| Formula | Case | Method | Remark | Initial-state O 1s binding energy relative to the average for oxygen in the defect-free film [eV] | Initial-state chemical shift of the O 1s XPS binding energy from the same atom's defect-free value [eV] |
|---|---|---|---|---|---|
| a-InGaZnO₄ (cooling rate 270 K/ps) | O atom (bonded to 3 In and 1 Ga; 2.39 Å from the defect) at an O vacancy (charge +2; the missing O was bonded to 1 In and 2 Ga; nearest metals Ga at 2.1 Å, In at 2.2 Å, Ga at 2.4 Å, Zn at 3.0 Å and Ga at 3.0 Å) | r²SCAN | not checked against measurements; a learned potential made the glass; includes a lasting rearrangement of the glass; without the cell's charged background, about 0.2 eV higher per unit of positive charge; with the core hole its sign may differ | 0.57 | 0.54 |